DFT (PBEsol) gives ZnSnO3 in R32 (at 5 GPa) a relative change in volume ΔV/V0 of -2.728 %.

PBE+D3(BJ) gives rhombohedral ordered InSe0.5S0.5 in R3m, rhombohedral (under 2 GPa) a relative change in volume ΔV/V0 of -5.464 %.

DFT (PBE) predicts that ScNbO4 in P-4m2 (at 20 GPa) has a relative change in volume ΔV/V0 of -9.216 %.

PBE+D3(BJ) predicts that hexagonal MoReSe4 in P-6m2, hexagonal (under 2 GPa) has a relative change in volume ΔV/V0 of -3.395 %.

DFT (PBEsol) gives NbZr3O8 in P-4m2 (at 1.5 GPa) a relative change in volume ΔV/V0 of -0.759 %.

DFT (PBE) predicts that tetragonal NbNO in I4_1md, tetragonal (under 8 GPa) has a relative change in volume ΔV/V0 of -4.364 %.

DFT (PBEsol) predicts that Y2InN3 in P-3m1 (at 15 GPa) has a relative change in volume ΔV/V0 of -7.149 %.

DFT (PBEsol) gives tetragonal IrAg2CuAl2 in P-4m2, tetragonal (under 8 GPa) a relative change in volume ΔV/V0 of -5.880 %.